Calculated properties

Within HSE06, Pd2Pt8Rh(001) (C2/m) (t_film = 11.9 Å) is found to have a work function Φ of 5.17 eV.
A (11-20) thin film of YMg2As2 (thickness t ≈ 11 Å (ordered-cell indices), Al substitution at the outermost Mg sites) was studied in HISS+SOC, where its work function Φ equals 3.98 eV.
Within r²SCAN+rVV10, a neutral missing As atom in Ti5As3 (P63/mcm) (32-atom supercell, Ti-rich conditions) (remark: doubtful: it includes the strain energy of another functional's geometry) is found to have an E_f of 1.20 eV.
Within HSE06, W substituting for Cd in Cu2CdSnTe4 (I-42m) (1 in 4) is found to have a net μ_spin per cell of 1.999 Bohr magnetons and a largest local magnetic moment (spin contribution) of 1.318 Bohr magnetons.
Sn4RhLa2 (Amm2) was studied in r2SCAN, where its electronic DOS in a window of about ±0.2 eV centered on the Fermi energy equals 0.502 states/eV per atom, its Hill-averaged shear modulus G_H equals 33.92 GPa, its VRH-averaged elastic modulus E equals 87.10 GPa, its Poisson's ratio (Hill) equals 0.284, its longitudinal sound speed in the polycrystalline material equals 3.871 km/s and its polycrystalline transverse sound velocity equals 2.127 km/s.
Neutral Pd on the Mg site in PdPt4MgSb (P4/mmm) (relative to the pure elements, supercell of 28 atoms) was studied in r2SCAN, where its E_f equals 2.51 eV.
A neutral missing Cu atom (site 1 of 3) in AlInCu2O4 (C2/m) (relative to the pure elements, supercell of 32 atoms) was studied in PET-OMat-S (machine-learned potential), where its E_f equals 0.85 eV.
GaZn2Hf2 (Cmmm) was studied in PBEsol (remark: without LO-TO splitting), where its ω_max(Γ) equals 261 cm⁻¹.